Compound	System	Functional	Density [g/cm³]	Effective polar phonon frequency [cm-1]
monoclinic (P21/c) Hf0.5Zr0.5O2 with Cr on 12.5% of the cation sites and compensating vacancies on 3.12% of the O sites	stress-free, one quasi-random Hf14Zr14Cr4O62 cell	r2SCAN+rVV10	7.624	354
tetragonal (P42/nmc) ZrO2 with Te on 3.12% of the cation sites	stress-free, one quasi-random Zr31TeO64 cell	r2SCAN+rVV10	6.110	207